First-principles data

Compound & System & Method & Remark & Result \\
\hline
pair of neutral F and Xe atoms in vacuum & lowest electronic state found, relative to the separate atoms & scalar-relativistic PBE0 & not checked against measurements & interaction energy at a separation of 1.8 Å 1.086 eV; interaction energy at a separation of 2 Å 0.007 eV; interaction energy at a separation of 2.2 Å -0.333 eV \\
an isolated pair of neutral F and Si atoms & lowest electronic state found, relative to the separate atoms & scalar-relativistic ωB97M-V & not checked against measurements & interaction energy at a separation of 1.4 Å -5.180 eV \\